DFT results

Crystal  Space group  Case  Functional  Remark  ³⁵Cl isotropic HFCC [MHz]  A<sub>aniso</sub>(³⁵Cl) (A∥ = A<sub>iso</sub> + 2A_aniso) [MHz]
monoclinic zirconium(IV) oxide  -  pair made of a gallium substitutional on zirconium and a chlorine substitutional on oxygen, charge +1, spin 1/2, on the O site with 3 Zr at a mean 2.09 Å, about C1 symmetry, nucleus: Cl with 1 Ga at 2.34 Å and 2 Zr at 2.50 to 2.62 Å, part of the defect, 2.87 Å from the atom with the most spin  HSE06  this charge is never the stable one; the isotropic part lacks core polarization; in a test radical the isotropic part was over 25% off the all-electron value  3.17  3.62
4H-carborundum  P6<sub>3</sub>mc  pair made of a phosphorus substitutional on carbon and a chlorine substitutional on carbon, 4H polytype, charge -1, spin 1/2, on the hexagonal site of C and the quasi-cubic site of C, about C1 symmetry, nucleus: Cl with 2 Si at 2.13 to 2.38 Å, part of the defect, 2.38 Å from the atom with the most spin  r2SCAN on HSE06 geometries  probably depends on the cell's size; the isotropic part lacks core polarization; in a test radical the isotropic part was over 25% off the all-electron value  30.7  2.52